{"compound": "Au4Sn3", "space_group": "I4/mmm", "method": "HSE06", "theoretical electronic band gap [eV]": 0.00}
{"compound": "triclinic In2AsPSe8", "space_group": "P1", "method": "r2SCAN+D3(BJ)", "remark": "doubtful", "total (electronic + ionic) dielectric constant": 9.6}
{"compound": "monoclinic Al4BAs3Sb2", "space_group": "Cm", "system": "at the lattice parameters of Ga4BAs3Sb2", "method": "PET-OMat-S (machine-learned potential)", "remark": "without LO-TO splitting", "ω_max(Γ) [cm^-1]": 558}
{"compound": "trigonal MgZrTeO6", "space_group": "P312", "system": "(11-20) in-plane biaxial strain of +3%", "method": "PET-MAD-S 1.6+D3(BJ) (machine-learned potential)", "cell volume per atom [Å^3/atom]": 12.4}
{"compound": "rhombohedral Ti3Si4C7", "space_group": "R3m", "system": "(10-10) in-plane biaxial strain of -1%", "method": "PBEsol", "lowest q = 0 optical phonon frequency ν_opt (minus sign if imaginary) [cm^-1]": 33.17}
{"compound": "NiRh2", "space_group": "I4/mmm", "method": "PET-OMat-S (machine-learned potential)", "enthalpy of formation [eV/atom]": 0.04}
{"compound": "beta-GaS", "space_group": "P63/mmc", "system": "+2.25% uniaxial strain along [0001]", "method": "rev-vdW-DF2", "remark": "without LO-TO splitting", "ω_max(Γ) [cm^-1]": 354, "experimental value": "unstrained GaS (β, P63/mmc): highest zone-centre phonon 360.7 cm⁻¹ (298 K, A1g mode, Raman)"}
{"compound": "trigonal Sr3OS2", "space_group": "P-3m1", "method": "GW (G0W0@r2SCAN)", "theoretical electronic band gap [eV]": 4.08}
{"compound": "tetragonal Cr2In intermetallic", "space_group": "I4/mmm", "method": "PET-OMat-S (machine-learned potential)", "stiffness matrix element C44 [GPa]": 85.27, "Poisson's ratio (Voigt–Reuss–Hill average)": 0.191, "polycrystalline longitudinal sound velocity [km s⁻¹]": 4.606, "transverse wave speed cT in a polycrystalline solid [km s⁻¹]": 2.846, "Debye temperature ΘD from the average sound velocity [K]": 380.5}
{"compound": "orthorhombic Li3NbSe2Te2", "space_group": "Cmm2", "method": "HSE06", "lowest q = 0 optical phonon frequency ν_opt (minus sign if imaginary) [cm^-1]": 41.09}
{"compound": "orthorhombic AlIn3Sb2Bi2", "space_group": "Fmm2", "method": "LDA", "remark": "doubtful: it includes the strain energy of another functional's geometry", "enthalpy of formation [eV/atom]": -0.01}
{"compound": "tetragonal BaTiN2 (barium titanium nitride)", "space_group": "I-42d", "method": "PBEsol", "cell volume per atom [Å^3/atom]": 16.6}